Calculations on orthorhombic NbPd₂Pt in Pmmn with r2SCAN meta-GGA yield an Im ε_inter at ħω = 0.5 eV of 48, an Im ε_inter at ħω = 0.75 eV of 31, an Im ε_inter at ħω = 1 eV of 25, an Im ε_inter at ħω = 1.25 eV of 31, an Im ε_inter at ħω = 1.5 eV of 31 and an Im ε_inter at ħω = 2 eV of 29.